Simulation summary

| formula | space group | case | theory | remark | result |
|---|---|---|---|---|---|
| o-hafnia | Pca21 | lanthanum–hydrogen defect pair (La_Hf–H_i), charge +1, spin 1/2, about C1 symmetry, nucleus: O with 1 O at 2.07 Å and 4 Hf at 2.21 to 2.29 Å, 2.07 Å from the atom with the most spin | r2SCAN on HSE06 geometries | a lower, rearranged state exists; the electron may be partly the host's own; in a test radical the isotropic part was over 25% off the all-electron value | isotropic part of the ¹⁷O hyperfine tensor -84.4 MHz; A_dip(¹⁷O) (A∥ = A_iso + 2A_dip) -62.3 MHz |
| zircon-type hafnium silicate | - | silicon–hydrogen defect pair (Si_Hf–H_i), charge 0, spin 1/2, about C1 symmetry, nucleus: O with 2 Si at 1.66 to 1.70 Å and 1 Hf at 2.35 Å, 1.7 Å from the atom with the most spin | DFT-HSE06 | this charge is never the stable one | isotropic part of the ¹⁷O hyperfine tensor -65.9 MHz; A_dip(¹⁷O) (A∥ = A_iso + 2A_dip) -7.78 MHz; ¹⁷O CQ -4.97 MHz; ηQ 0.61; Voronoi atomic spin population ρ 0.048 electrons; spin-up minus spin-down s occupation in the atom's PAW sphere 0.007 electrons |
| monoclinic zirconium dioxide | P21/c | carbon–gallium defect pair (C_O–Ga_Zr), charge +2, spin 1/2, on the O site with 3 Zr at a mean 2.09 Å, about C1 symmetry, nucleus: O with 1 C at 1.34 Å and 2 Zr at 2.18 to 2.22 Å, 1.34 Å from the atom with the most spin | DFT-HSE06 | - | isotropic part of the ¹⁷O hyperfine tensor -7.00 MHz; A_dip(¹⁷O) (A∥ = A_iso + 2A_dip) -14.2 MHz; ¹⁷O CQ -6.96 MHz; ηQ 0.80; Voronoi atomic spin population ρ 0.086 electrons; spin-up minus spin-down s occupation in the atom's PAW sphere 0.001 electrons |
| alpha-Al2O3 | R-3c | Ca on Al's site next to interstitial H, charge -1, spin 1/2, about C1 symmetry, nucleus: O with 4 Al at 1.86 to 1.98 Å and 1 H at 2.06 Å, 2.06 Å from the atom with the most spin, the lower in isotropic coupling's size of 2 such | r2SCAN on HSE06 geometries | this charge is never the stable one; in a test radical the isotropic part was over 25% off the all-electron value | isotropic part of the ¹⁷O hyperfine tensor -39.4 MHz; A_dip(¹⁷O) (A∥ = A_iso + 2A_dip) -9.15 MHz |
| rutile tin dioxide | - | nitrogen–nitrogen defect pair (N_O–N_O), charge +1, spin 1/2, about C1 symmetry, nucleus: O with 3 Sn at 2.04 to 2.10 Å, 2.68 Å from the atom with the most spin | DD-PBE0 on HSE06 geometries | this charge is never the stable one | isotropic part of the ¹⁷O hyperfine tensor 5.02 MHz; A_dip(¹⁷O) (A∥ = A_iso + 2A_dip) -7.06 MHz; ¹⁷O CQ 6.45 MHz; Voronoi atomic spin population ρ 0.036 electrons |
| ordered Hf0.5Zr0.5O2 | Pc | carbon–lanthanum defect pair (C_O–La_Hf), polar orthorhombic phase, Hf and Zr in alternate (001) planes, charge 0, spin 1/2, on the O site with 2 Hf and 2 Zr at a mean 2.19 Å, about C1 symmetry, nucleus: O with 2 Hf at 2.13 to 2.24 Å and 2 Zr at 2.17 to 2.41 Å, 2.55 Å from the atom with the most spin | DD-PBE0 on HSE06 geometries | this charge is never the stable one | isotropic part of the ¹⁷O hyperfine tensor -16.9 MHz; A_dip(¹⁷O) (A∥ = A_iso + 2A_dip) -6.97 MHz; ¹⁷O CQ -1.09 MHz; Voronoi atomic spin population ρ 0.044 electrons |
| wurtzite zinc oxide | - | iridium substitutional on zinc (Ir_Zn), charge +1, spin 1, about Cs symmetry, nucleus: O with 4 Zn at 1.95 to 1.97 Å, 4.97 Å from the atom with the most spin, mean of 2 alike | DFT-HSE06 | - | isotropic part of the ¹⁷O hyperfine tensor -2.11 MHz; A_dip(¹⁷O) (A∥ = A_iso + 2A_dip) -0.45 MHz; ¹⁷O CQ -0.45 MHz; ηQ 0.84; Voronoi atomic spin population ρ 0.005 electrons; p-orbital spin population in the atom's PAW sphere 0.004 electrons |
| antiferrodistortive STO | - | sodium–sodium defect pair (Na_Sr–Na_Sr), charge -1, spin 1/2, about C1 symmetry, nucleus: O with 2 Ti at 1.89 to 2.08 Å and 2 Sr at 2.63 to 2.73 Å, 2.65 Å from the atom with the most spin, mean of 2 alike | DFT-HSE06 | this charge is never the stable one; some of the distortion may be the host's own | isotropic part of the ¹⁷O hyperfine tensor -11.6 MHz; A_dip(¹⁷O) (A∥ = A_iso + 2A_dip) -14.2 MHz; ¹⁷O CQ -1.95 MHz; ηQ 0.74; Voronoi atomic spin population ρ 0.084 electrons; spin-up minus spin-down s occupation in the atom's PAW sphere 0.002 electrons |
| rock-salt magnesium oxide | - | rhenium substitutional on magnesium (Re_Mg), charge +3, spin 1, about D4h symmetry, nucleus: O with 1 Re at 2.02 Å and 5 Mg at 2.16 to 2.26 Å, 2.02 Å from the atom with the most spin, mean of 2 alike | r2SCAN on HSE06 geometries | in a test radical the isotropic part was over 25% off the all-electron value | isotropic part of the ¹⁷O hyperfine tensor -8.94 MHz; A_dip(¹⁷O) (A∥ = A_iso + 2A_dip) 4.79 MHz |
| monoclinic gallium(III) oxide | - | lithium–nitrogen defect pair (Li_Ga–N_O), charge +2, spin 1/2, on the Ga site with 4 O at a mean 1.84 Å and the O site with 3 Ga at a mean 1.87 Å, about C1 symmetry, nucleus: O with 4 Ga at 1.88 to 2.10 Å, 3.63 Å from the atom with the most spin | DFT-HSE06 | - | isotropic part of the ¹⁷O hyperfine tensor -6.75 MHz; A_dip(¹⁷O) (A∥ = A_iso + 2A_dip) -1.22 MHz; ¹⁷O CQ -2.48 MHz; ηQ 0.25; Voronoi atomic spin population ρ 0.007 electrons; spin-up minus spin-down s occupation in the atom's PAW sphere 0.001 electrons |
| Si2N2O | Cmc21 | Ni on Si's site, charge -1, spin 3/2, about C1 symmetry, nucleus: O with 1 Si at 1.59 Å and 1 Ni at 1.78 Å, 1.78 Å from the atom with the most spin | DFT-HSE06 | - | isotropic part of the ¹⁷O hyperfine tensor -25.8 MHz; A_dip(¹⁷O) (A∥ = A_iso + 2A_dip) -5.12 MHz; ¹⁷O CQ -3.76 MHz; ηQ 0.32; Voronoi atomic spin population ρ 0.193 electrons; spin-up minus spin-down s occupation in the atom's PAW sphere 0.010 electrons |
| rutile titanium dioxide | - | magnesium–hydrogen defect pair (Mg_Ti–H_i), charge 0, spin 1/2, about C1 symmetry, nucleus: O with 3 Ti at 1.95 to 1.97 Å, 2.73 Å from the atom with the most spin | PBEsol on HSE06 geometries | this charge is never the stable one | isotropic part of the ¹⁷O hyperfine tensor -4.84 MHz; A_dip(¹⁷O) (A∥ = A_iso + 2A_dip) -6.93 MHz; ¹⁷O CQ 1.00 MHz; Voronoi atomic spin population ρ 0.043 electrons |
| low quartz (silica) | - | hafnium–sulfur defect pair (Hf_Si–S_O), charge +3, spin 1/2, about C1 symmetry, nucleus: O with 2 Si at 1.59 to 1.64 Å, 3.01 Å from the atom with the most spin | r2SCAN on HSE06 geometries | in a test radical the isotropic part was over 25% off the all-electron value | isotropic part of the ¹⁷O hyperfine tensor -6.80 MHz; A_dip(¹⁷O) (A∥ = A_iso + 2A_dip) -2.23 MHz |
| zircon (ZrSiO4) | - | lanthanum–yttrium defect pair (La_Zr–Y_Zr), charge 0, spin 1, about C1 symmetry, nucleus: O with 1 Si at 1.62 Å, 1 Zr at 2.17 Å and 1 Y at 2.62 Å, 6.99 Å from the atom with the most spin | PBEsol on HSE06 geometries | the defect's images may have set the spin's place | isotropic part of the ¹⁷O hyperfine tensor -6.91 MHz; A_dip(¹⁷O) (A∥ = A_iso + 2A_dip) -25.6 MHz; ¹⁷O CQ -4.87 MHz; Voronoi atomic spin population ρ 0.327 electrons |
| rutile GeO2 | P42/mnm | N on O's site next to Si on Ge's site, charge 0, spin 1/2, about C2v symmetry, nucleus: O with 3 Ge at 1.87 to 1.90 Å, 2.88 Å from the atom with the most spin, mean of 2 alike | DD-PBE0 on HSE06 geometries | - | isotropic part of the ¹⁷O hyperfine tensor 2.74 MHz; A_dip(¹⁷O) (A∥ = A_iso + 2A_dip) 0.28 MHz; ¹⁷O CQ 7.79 MHz; Voronoi atomic spin population ρ -0.004 electrons |
| A-lanthana | - | germanium–oxygen defect pair (Ge_La–O_i), charge +2, spin 1/2, about C1 symmetry, nucleus: O with 1 Ge at 1.77 Å and 3 La at 2.64 to 2.65 Å, 2.71 Å from the atom with the most spin | DD-PBE0 on HSE06 geometries | - | isotropic part of the ¹⁷O hyperfine tensor -3.05 MHz; A_dip(¹⁷O) (A∥ = A_iso + 2A_dip) -3.77 MHz; ¹⁷O CQ -6.09 MHz; Voronoi atomic spin population ρ 0.019 electrons |